{"formula": "the gas-phase reaction Y(OSiMe3)3 → Y(OSiMe3)2 + OSiMe3", "xc": "PBE0-D3(BJ)", "remark": "not checked against measurements", "bond dissociation enthalpy, ΔH_298 [kJ/mol]": 513.9, "entropy of reaction at 298 K and 1 bar [J/(mol K)]": 148}
{"formula": "gas-phase reaction Hf(tBu)(NMe2)3 → Hf(NMe2)3 + tBu", "xc": "ωB97M(2)//PBE0-D3(BJ)", "remark": "not checked against measurements", "bond dissociation enthalpy, ΔH_298 [kJ/mol]": 291.3}
{"formula": "gas-phase reaction GaCl2Br → GaClBr + Cl", "xc": "CCSD(T)//PBE0-D3(BJ)", "remark": "not checked against measurements", "bond dissociation enthalpy, ΔH_298 [kJ/mol]": 399.5}
{"formula": "gas-phase reaction InMe3(NH3) → InMe3 + NH3", "xc": "ωB97M(2)//PBE0-D3(BJ)", "remark": "this method missed its lab check", "bond dissociation enthalpy, ΔH_298 [kJ/mol]": 62.1}
{"formula": "gas-phase reaction Ru(C6H6)(chd) → Ru(chd) + C6H6", "case": "chd: 1,3-cyclohexadiene", "xc": "PBE0-D3(BJ)", "remark": "not checked against measurements", "bond dissociation enthalpy, ΔH_298 [kJ/mol]": 298.7, "entropy of reaction at 298 K and 1 bar [J/(mol K)]": 175}
{"formula": "gas-phase reaction ScCp3 → ScCp2 + Cp", "xc": "ωB97M(2)//PBE0-D3(BJ)", "remark": "not checked against measurements", "bond dissociation enthalpy, ΔH_298 [kJ/mol]": 318.9}
{"formula": "gas-phase reaction BMe3(NHMe2) → BMe3 + HNMe2", "xc": "ωB97M-V//PBE0-D3(BJ)", "remark": "this method missed its lab check", "bond dissociation enthalpy, ΔH_298 [kJ/mol]": 76.8, "ΔG (298 K, 1 bar) [kJ/mol]": 18, "ΔG (500 K, 1 bar) [kJ/mol]": -20, "ΔG (700 K, 1 bar) [kJ/mol]": -57}
{"formula": "gas-phase reaction ZrBr → Zr + Br", "xc": "ωB97M-V//PBE0-D3(BJ)", "remark": "not checked against measurements; spin-orbit coupling is treated only roughly; a ground state's spin is unsure", "bond dissociation enthalpy, ΔH_298 [kJ/mol]": 380.7, "ΔG (298 K, 1 bar) [kJ/mol]": 354, "ΔG (500 K, 1 bar) [kJ/mol]": 335, "ΔG (700 K, 1 bar) [kJ/mol]": 316}
{"formula": "gas-phase reaction SnMe(OH)3 → SnMe(OH)2 + OH", "xc": "r2SCAN-D4//PBE0-D3(BJ)", "remark": "not checked against measurements", "bond dissociation enthalpy, ΔH_298 [kJ/mol]": 367.1}
{"formula": "gas-phase reaction ZnMe2(C2H4) → ZnMe2 + C2H4", "xc": "r2SCAN-D4//PBE0-D3(BJ)", "remark": "not checked against measurements; a ligand is only loosely held", "bond dissociation enthalpy, ΔH_298 [kJ/mol]": 8.8}
{"formula": "gas-phase reaction MoCl5(NMe2) → MoCl5 + NMe2", "xc": "PBE0-D3(BJ)", "remark": "not checked against measurements", "bond dissociation enthalpy, ΔH_298 [kJ/mol]": 130.5, "entropy of reaction at 298 K and 1 bar [J/(mol K)]": 186}
{"formula": "gas-phase reaction GeCl3(NHiPr) → GeCl3 + NHiPr", "xc": "PBE0-D3(BJ)", "remark": "not checked against measurements", "bond dissociation enthalpy, ΔH_298 [kJ/mol]": 315.1, "entropy of reaction at 298 K and 1 bar [J/(mol K)]": 192}
{"formula": "the gas-phase reaction TaEtCl4 → TaCl4 + Et", "xc": "ωB97M(2)//PBE0-D3(BJ)", "bond dissociation enthalpy, ΔH_298 [kJ/mol]": 221.2}
{"formula": "the gas-phase reaction CuBr2 → CuBr + Br", "xc": "CCSD(T)//PBE0-D3(BJ)", "remark": "a large T1 diagnostic; the program warned about an electronic state", "bond dissociation enthalpy, ΔH_298 [kJ/mol]": 191.4}
{"formula": "gas-phase reaction ReMe(CO)5 → ReMe(CO)4 + CO", "xc": "PBE0-D3(BJ)", "remark": "not checked against measurements", "bond dissociation enthalpy, ΔH_298 [kJ/mol]": 162.0, "entropy of reaction at 298 K and 1 bar [J/(mol K)]": 164}
{"formula": "the gas-phase reaction AlH2(NiPr2) → AlH2 + NiPr2", "xc": "ωB97M(2)//PBE0-D3(BJ)", "remark": "not checked against measurements", "bond dissociation enthalpy, ΔH_298 [kJ/mol]": 396.1}
{"formula": "the gas-phase reaction ZnClI → ZnCl + I", "xc": "r2SCAN-D4//PBE0-D3(BJ)", "bond dissociation enthalpy, ΔH_298 [kJ/mol]": 309.9}
{"formula": "gas-phase reaction CuCl(CNMe) → CuCl + CNMe", "case": "CNMe: methyl isocyanide", "xc": "CCSD(T)//PBE0-D3(BJ)", "bond dissociation enthalpy, ΔH_298 [kJ/mol]": 231.7}
{"formula": "gas-phase reaction Te(iBu)2 → Te(iBu) + iBu", "xc": "PBE0-D3(BJ)", "bond dissociation enthalpy, ΔH_298 [kJ/mol]": 214.8, "entropy of reaction at 298 K and 1 bar [J/(mol K)]": 196}
{"formula": "gas-phase reaction AlEt3(AsH3) → AlEt3 + AsH3", "xc": "ωB97M-V//PBE0-D3(BJ)", "remark": "this method missed its lab check", "bond dissociation enthalpy, ΔH_298 [kJ/mol]": 35.3, "ΔG (298 K, 1 bar) [kJ/mol]": -6, "ΔG (500 K, 1 bar) [kJ/mol]": -36, "ΔG (700 K, 1 bar) [kJ/mol]": -65}
{"formula": "the gas-phase reaction InMe2(NHEt) → InMe2 + NHEt", "xc": "CCSD(T)//PBE0-D3(BJ)", "remark": "not checked against measurements", "bond dissociation enthalpy, ΔH_298 [kJ/mol]": 296.0}
{"formula": "gas-phase reaction LaCp3(NCMe) → LaCp3 + MeCN", "case": "NCMe: acetonitrile", "xc": "ωB97M(2)//PBE0-D3(BJ)", "remark": "not checked against measurements", "bond dissociation enthalpy, ΔH_298 [kJ/mol]": 68.7}
{"formula": "gas-phase reaction Si(NiPr2)(OMe)3 → Si(OMe)3 + NiPr2", "xc": "CCSD(T)//PBE0-D3(BJ)", "remark": "not checked against measurements", "bond dissociation enthalpy, ΔH_298 [kJ/mol]": 425.9}
{"formula": "gas-phase reaction GaCl3(OH2) → GaCl3 + H2O", "xc": "PBE0-D3(BJ)", "remark": "this method missed its lab check", "bond dissociation enthalpy, ΔH_298 [kJ/mol]": 76.4, "entropy of reaction at 298 K and 1 bar [J/(mol K)]": 125}
{"formula": "gas-phase reaction YCp2F → YCp2 + F", "xc": "CCSD(T)//PBE0-D3(BJ)", "remark": "not checked against measurements; the program warned about an electronic state", "bond dissociation enthalpy, ΔH_298 [kJ/mol]": 659.7}
{"formula": "the gas-phase reaction MgFCl → MgCl + F", "xc": "ωB97M(2)//PBE0-D3(BJ)", "remark": "not checked against measurements", "bond dissociation enthalpy, ΔH_298 [kJ/mol]": 561.9}
{"formula": "gas-phase reaction SiCl4(NH2Me) → SiCl4 + MeNH2", "xc": "PBE0-D3(BJ)", "remark": "not checked against measurements", "bond dissociation enthalpy, ΔH_298 [kJ/mol]": 26.4, "entropy of reaction at 298 K and 1 bar [J/(mol K)]": 156}
{"formula": "gas-phase reaction SnMeF3 → SnMeF2 + F", "xc": "ωB97M-V//PBE0-D3(BJ)", "bond dissociation enthalpy, ΔH_298 [kJ/mol]": 475.8, "ΔG (298 K, 1 bar) [kJ/mol]": 432, "ΔG (500 K, 1 bar) [kJ/mol]": 401, "ΔG (700 K, 1 bar) [kJ/mol]": 371}
{"formula": "the gas-phase reaction ReI3 → ReI2 + I", "xc": "CCSD(T)//PBE0-D3(BJ)", "bond dissociation enthalpy, ΔH_298 [kJ/mol]": 198.3}
{"formula": "gas-phase reaction GaH2(NHMe) → GaH2 + NHMe", "xc": "PBE0-D3(BJ)", "remark": "not checked against measurements", "bond dissociation enthalpy, ΔH_298 [kJ/mol]": 348.8, "entropy of reaction at 298 K and 1 bar [J/(mol K)]": 167}
{"formula": "the gas-phase reaction BMe2(SiH3) → BMe2 + SiH3", "xc": "ωB97M-V//PBE0-D3(BJ)", "remark": "not checked against measurements", "bond dissociation enthalpy, ΔH_298 [kJ/mol]": 357.6, "ΔG (298 K, 1 bar) [kJ/mol]": 312, "ΔG (500 K, 1 bar) [kJ/mol]": 280, "ΔG (700 K, 1 bar) [kJ/mol]": 249}
{"formula": "the gas-phase reaction AuCl(PMe3) → AuCl + PMe3", "xc": "ωB97M(2)//PBE0-D3(BJ)", "remark": "this method missed its lab check", "bond dissociation enthalpy, ΔH_298 [kJ/mol]": 298.4}